## diamond(111), with one H on each top C atom, recoil ejection of C from the surface, kick along the outward normal to the C atom, which has 4 C-C bonds to the surface and lies 1.59 Å below the highest atom, 0.88 nm² cell at 0 K, one trajectory after a recoil of 25.55 eV
r2SCAN molecular dynamics results
mag. moment on the C (atomic spheres, 39.54 fs): 1.12 μB
mag. moment on the C (atomic spheres, 51.78 fs): 1.10 μB
mag. moment on the C (atomic spheres, 63.2 fs): 1.10 μB